Computed values

With r²SCAN+rVV10, we obtain for a slab model of the orthorhombic Pca21 ZrO2 (101) surface (free-standing, 8 cation layers) (polar axis ∥ c, biaxial strain ε = +1.5%, uncapped) (remark: not checked against measurements; it may have no barrier to the lower form; only metastable) a mean bond distance from O to its 2 nearest-neighbor cations at the surface the polarization points toward of 2.05 Å, an average Bader charge of 2-fold coordinated O on the positive polar surface of -1.27 e, a mean bond distance from O to its 3 nearest-neighbor cations at the surface the polarization points toward of 2.15 Å and an average Bader charge of 3-fold coordinated O on the positive polar surface of -1.33 e.

With r²SCAN+rVV10, we obtain for an unsupported (112) thin film of I41/amd anatase TiO2 with a thickness of 6 metal-atom layers (-2% in-plane biaxial strain, unpassivated) (remark: not checked against measurements) an average surface M–O_2c bond length of 1.84 Å, a ⟨q_Bader⟩ of surface O_2c of -1.08 e, an average surface M–O_3c bond length of 1.94 Å and a ⟨q_Bader⟩ of surface O_3c of -1.14 e.